First-principles data

ordered Hg<sub>0.8</sub>Zn<sub>0.2</sub>Se<sub>0.4</sub>Te<sub>0.6</sub> in Imm2, orthorhombic, strained +4.5% in shear between [001] and [010]; r²SCAN; lowest optical-branch frequency at the BZ center (negative for an imaginary mode): 10.69 1/cm
Sc<sub>2</sub>YN<sub>3</sub> in Cmcm, orthorhombic; r²SCAN; hole effective mass m<sub>h</sub>* harmonically averaged over directions: 0.377 m_e